First-principles data

Crystal, Space group, Functional, Calculated band gap Eg [eV]
Cs2KInBr4, I4/mmm, DFT-HSE06, 3.74